DFT results

GaAl2P2As (Imm2), (010) surface, 17.8 Å film | PBE+D3(BJ) | ionization potential 5.19 eV
cubic SrF2 (Fm-3m), (111) surface, 13.5 Å film | HSE06@PBE | ionization potential 9.47 eV; vs measured: SrF2 (Fm-3m): ionisation energy = 10.96 eV (printed as work function, counted from valence band top)
InN (F-43m), (110) surface, 7.1 Å film | GGA-PBEsol | ionization potential 5.36 eV
CuPt-ordered GaAlAs2 (R3m), (11-20) surface, 8.0 Å film | LDA | ionization potential 5.27 eV
strontium titanium tin oxide (Sr2TiSnO6) (I4/m), (100) slab, 5.5 Å thick film | LDA | ionization potential 5.83 eV
α-platinum dioxide (P6_3mc), freestanding sheet, 2-layer | LDA | ionization potential 7.28 eV
AgO4I(100) surface (I-42m), 13.0 Å thick film | HSE06 (remark: doubtful: the step to a band edge, which was taken from another method's bands, may not hold here) | ionization potential 7.68 eV
WSSe (R3m), freestanding sheet, number of layers: 1 | LDA (remark: doubtful) | ionization potential 5.55 eV
ZrSnN2Cl2 (C2/m), freestanding sheet, 2-layer | optB88-vdW | ionization potential 7.30 eV
HfVO4 (I41md), (110) surface, 7.1 Å film | GGA-PBE | ionization potential 4.75 eV
Ga2Al2PAs3(11-20) surface (R3m), 9.8 Å thick film | LDA | ionization potential 5.39 eV
indium(I) chloride, (001)-oriented slab, approx. thickness 9 Å, Au instead of the outermost In | r²SCAN | ionization potential 6.57 eV
ordered PbS0.8Se0.2(100) surface (I4/mmm), 8.3 Å thick film | LDA | ionization potential 4.75 eV
GeSi2C2Sn(11-20) surface (P3m1), 7.0 Å thick film | GGA-PBEsol | ionization potential 4.43 eV
calcium lanthanum aluminum oxide (CaLaAlO4) (I4mm), (100) slab, 9.3 Å thick film | GGA-PBEsol | ionization potential 4.38 eV
palladium hafnium oxide (PdHfO3) (R-3), (11-20) slab, 11.0 Å thick film | r²SCAN (remark: doubtful: the cells may differ in a second way, such as a distortion that only some of them made, so their differences needn't come from the stated change) | ionization potential 6.08 eV